First-principles data

compound, space group, case, method, remark, substitution energy [eV]
tetragonal CSiO4, I41md, "arsenic incorporated on the oxygen sublattice (As_O) (1-fold site), 1 in every 16 substituted", LDA, doubtful: it includes the strain energy of another functional's geometry, 7.33
monoclinic CaMgZn4As4, P2/m, "lutetium incorporated on the calcium sublattice (Lu_Ca), 1 in every 4 substituted", PET-MAD-S 1.6 (machine-learned potential), -, 0.35